Computed values

| Compound | System | Method | Remark | Bader charge of Si (ground state) [e] | Bader charge of Si (with the core hole, counting its charge) [e] |
|---|---|---|---|---|---|
| pristine NiSi(010) in the Pnma setting with b as the smallest lattice parameter | surface Si atom (bonded to 4 Ni and Si, and to Si of the adsorbate; 0.1 Å above the adsorbate-free surface's top heavy atom) beside reacted SiH4 (split into SiH3 (on Ni and Si) and H (on Si)), coverage 0.89 per nm² | r2SCAN on r2SCAN+rVV10 geometries | the thin slab distorts; the surface is metastable, as it has a lower form; other products may be lower | 0.30 | -0.77 |
| unpassivated silicon (100) in the p(2×2) tilted-dimer structure | surface Si atom (bonded to 3 Si, and to O of the adsorbate; 0.5 Å below the adsorbate-free surface's top heavy atom) beside intact adsorbed H2O2, coverage 0.85 per nm² | r2SCAN on r2SCAN+rVV10 geometries | at best metastable, as a reacted form is lower | 0.04 | -0.60 |